Task: estimate the r²SCAN result for CaAuP in I$\bar{4}$m2.
Answer: mean density of states in a window of roughly ±0.2 eV centred on E$_{F}$ 0.200 states/eV per atom, polycrystalline shear modulus in the Voigt-Reuss-Hill approximation 28.81 GPa, VRH Young's modulus 77.22 GPa, elastic modulus C$_{11}$ 122.8 GPa, elastic modulus C$_{12}$ 46.02 GPa and elastic modulus C$_{13}$ 58.22 GPa

Task: estimate the r²SCAN result for RuRh$_{2}$In$_{3}$ in I4/mmm (biaxial ε$_{∥}$ = +0.75%, (001) plane).
Answer: calculated band gap 0.00 eV

Q: What does LDA give for Na2IrF6 in P-31m?
A: The net magnetization is 0.11 Bohr magnetons per atom.

Task: estimate the r²SCAN result for CaIn2GeCl6 in R3.
Answer: E$_{f}$ -1.43 eV atom⁻¹

Q: What does r²SCAN give for Sc5Sb in Cmmm?
A: The maximum distance from Sb to its first-shell neighbors is 3.309 Å.

Q: What does r²SCAN give for Mg$_{2}$ScNi$_{9}$ in R$\bar{3}$m?
A: The mean density of states in a window of roughly ±0.4 eV centred on E$_{F}$ is 0.868 states/eV per atom, the spin polarization ratio near the Fermi energy is -36.33 % and the largest single-site spin moment (m$_{max}$) is 0.369 Bohr magnetons.

Q: What does r²SCAN give for FrRbNaSb in P-3m1?
A: The incompressibility is 11 GPa.

Q: What does rVV10 give for TaPtS$_{4}$ in P2/m?
A: The softest optical mode frequency at q = 0 (negative if unstable) is -83.29 1/cm.

Q: What does LDA give for UCo2Ni2In in C2221?
A: The mean density of states in a window of roughly ±0.4 eV centred on E$_{F}$ is 1.215 states/eV per atom.

Q: What does r²SCAN give for Mg$_{2}$PdAl in P6$_{3}$/mmc?
A: The density is 4.200 g cm⁻³, the average nearest-neighbor distance is 2.694 Å, the lattice parameter a is 4.395 Å, the cell length c is 8.602 Å and the ⟨d$_{NN}$⟩ (Pd site, 11-fold coordination) is 2.805 Å.

Q: What does PBEsol give for Mg4SSe3 in Pmm2?
A: The effective mass of electrons is 0.20 mₑ.

Task: estimate the SevenNet-l3i5 (machine-learned potential) result for Cu$_{2}$ZnGa$_{2}$S$_{5}$ in Cm (biaxial ε$_{∥}$ = +1.2%, (010) plane).
Answer: total energy per atom referenced to zero strain 2.180 meV per atom and mean in-plane stress (negative in compression) 1.491 GPa

Task: estimate the HSE06 result for Mn$_{2}$Fe$_{3}$Co$_{2}$Ni$_{3}$ in P4/mmm.
Answer: calculated band gap 0.00 eV

Q: What does PBEsol give for Zr2TiPd2Si3 in Cmc21?
A: The E$_{f}$ is -0.97 eV atom⁻¹.

Q: What does PET-OMat-S (machine-learned potential) give for LaOs$_{2}$In$_{2}$B in P4/mmm?
A: The softest optical mode frequency at q = 0 (negative if unstable) is 46.37 1/cm.

Q: What does r²SCAN+rVV10 give for Ni$_{2}$CrSe$_{4}$ in P$\bar{4}$2m?
A: The E$_{f}$ is -0.32 eV atom⁻¹.

Q: What does r²SCAN give for BaPbBr in R$\bar{3}$m (at the lattice parameters of BaPbI)?
A: The calculated band gap is 0.00 eV.

Task: estimate the PBEsol result for AgAlS$_{2}$ in P3m1 (applied [1$\bar{1}$00]–[0001] shear of +3%).
Answer: hole effective mass m$_{h}$* harmonically averaged over directions 0.684 mₑ, total energy per atom referenced to zero strain 1.220 meV per atom and shearing stress 0.727 GPa

Q: What does WC give for Ba$_{4}$Sr$_{3}$MgSn$_{4}$ in Pm (remark: doubtful: it includes the strain energy of another functional's geometry)?
A: The E$_{f}$ is -0.64 eV atom⁻¹.

Q: What does PBEsol give for Rb$_{2}$CdZnF$_{6}$ in Fm$\bar{3}$m?
A: The lattice parameter a is 8.499 Å, the density is 5.006 g cm⁻³ and the average nearest-neighbor distance is 2.247 Å.

Task: estimate the PBEsol result for BaMgAg2P2O8 in P-3.
Answer: average volume per atom 12.4 Å³/atom

Q: What does MACE-MPA-0 (machine-learned potential) give for Sr2LuFeO6 in Fm-3m (remark: not the ground state)?
A: The average volume per atom is 13.3 Å³/atom.

Task: estimate the rigid-ion Morse (force field) result for inverse spinel Mg$_{2}$TiO$_{4}$ in Imma (biaxial ε$_{∥}$ = +1.5%, (010) plane).
Answer: average volume per atom 11.2 Å³/atom

Q: What does HSE06 give for Ca2SnPbAsP in P4mm (+3% biaxial strain in the (001) plane)?
A: The calculated band gap is 0.00 eV.

Task: estimate the vdW-DF2 result for PtZr$_{3}$S$_{6}$Se$_{2}$ in R$\bar{3}$m.
Answer: calculated direct gap E$_{g}$,dir 0.489 eV

Q: What does PET-MAD-S 1.6 (machine-learned potential) give for V$_{2}$TiSi$_{2}$C$_{5}$ in P3m1 (biaxial ε$_{∥}$ = +1%, (0001) plane)?
A: The total energy per atom referenced to zero strain is 2.608 meV per atom and the mean in-plane stress (negative in compression) is 3.623 GPa.

Task: estimate the LDA result for ZrSn2PtSe8 in P2/m (remark: doubtful: it includes the strain energy of another functional's geometry).
Answer: E$_{f}$ -0.54 eV atom⁻¹

Task: estimate the Stillinger-Weber (force field) result for Cd2Hg2Te3S in P1 (-1% uniaxial strain along [001]).
Answer: average volume per atom 31.3 Å³/atom

Task: estimate the LDA result for Ag$_{2}$HgSiS$_{2}$Te$_{2}$ in Aem2.
Answer: calculated band gap 0.66 eV

Task: estimate the r²SCAN result for Cu$_{7}$Tl in Fm$\bar{3}$m.
Answer: mean density of states in a window of roughly ±0.2 eV centred on E$_{F}$ 0.232 states/eV per atom

Task: estimate the PET-OMat-S (machine-learned potential) result for HfNb$_{2}$Si$_{2}$C$_{5}$ in P3m1.
Answer: E$_{f}$ 0.06 eV atom⁻¹

Q: What does LDA give for ScBi$_{4}$Se$_{7}$ in P$\bar{3}$m1 (remark: doubtful: it includes the strain energy of another functional's geometry)?
A: The E$_{f}$ is -0.55 eV atom⁻¹.